1. orthorhombic WMo$_{3}$Cu$_{2}$Al$_{10}$ (Cmmm, #65), W$_\text{Mo}$[0] center (next to 12 Al), 32-atom cell: DFT-PBEsol mean density of states in a window of roughly ±0.4 eV centred on E$_{F}$ 0.186 states/eV per atom
2. hexagonal LaZnIn (P6$_{3}$mc, #186): DFT-r2SCAN mean density of states in a window of roughly ±0.4 eV centred on E$_{F}$ 0.252 states/eV per atom